At the rigid-ion Morse (force field) level, cubic SnNi2O4 (space group Fd-3m) (remark: not the ground state) shows a bulk modulus of 162 GPa.
At the PBEsol level, ScInAl2N4 (space group R3m) (+1.5% biaxial strain in the (0001) plane) shows a calculated band gap E_g of 1.6 eV.
According to r²SCAN, monoclinic SnGeS4 (space group P21) has a volume of 27 Å3/atom.
At the PBEsol level, monoclinic SnMgLi2S4 (space group P2/m) shows a volume of 18 Å3/atom.
According to LDA, tetragonal SrBaF4 (space group P4/mmm) has a calculated E_g^dir of 6.536 eV.
At the r²SCAN+SOC level, tetragonal In3Sc2Sr (space group P4/mmm) shows a volume of 26 Å3/atom.
At the HSE06 level, tetragonal Ca4GeS5 (space group I4) shows an E_f of -1.9 eV atom⁻¹.
At the SCAN+rVV10 level, orthorhombic Be5STe4 (space group Imm2) shows an E_f of -0.6 eV atom⁻¹.
According to r²SCAN, tetragonal NbLaS4 (space group I41/a) has a volume of 25 Å3/atom.
According to PET-OMAD-S (machine-learned potential), tetragonal Al2GeTe (space group I-42d) has a modulus of rigidity (Hill average) of 26.15 GPa, a VRH Young's modulus of 67.18 GPa, an elastic tensor component C11 of 75.40 GPa, an elastic tensor component C12 of 41.17 GPa, an elastic tensor component C13 of 39.59 GPa and an elastic tensor component C33 of 76.07 GPa.
According to PBEsol, CaZnOSe (space group P63mc) (on the lattice of CaZnOS) has a wavenumber of the lowest-lying optical phonon at the Brillouin zone centre (negative if imaginary) of 63.69 cm^-1.
According to PBEsol, Ta2NbIr (space group Fm-3m) has a wavenumber of the lowest-lying optical phonon at the Brillouin zone centre (negative if imaginary) of 145.6 cm^-1.